We ran rev-vdW-DF2 on an adlayer of MoCp on Mo/Si-terminated tetragonal MoSi2(110) (1.61 nm² cell) (remark: not checked against measurements; at best metastable in rev-vdW-DF2; a forced packing, past saturation; lies above a mixture of thinner and denser layers in rev-vdW-DF2) and found that its E_form per adsorbate (mean, 5.0 nm⁻², reference states Mo(s), CH4(g), H2(g)) is 5.74 eV.